We ran HSE06-D3(BJ)//r²SCAN+rVV10 on the reaction O-SiMe2Cl* + H2O → O-SiMe2(OH)* + HCl (co-reactant's ligand exchange; following O-H* + SiMe2Cl2 → O-SiMe2Cl* + HCl; the grafted Si is bonded to one O of the surface) on amorphous SiO2 with 4.1 OH per nm² (1.45 nm² cell) (remark: not checked against measurements; one patch of a glass that a learned potential made) and found that its initial-state adsorption energy ΔE_ads (negative if energetically favourable) is -0.49 eV, its ΔE from infinitely separated reactants to infinitely separated products is -0.04 eV, its reaction energy from separated reactants to separated products at the most favorable site found is -0.11 eV, its reaction energy from isolated reactants to adsorbed products (before desorption) is -0.40 eV and its energy change on desorption of the product molecule (adsorbed → gas) is 0.36 eV.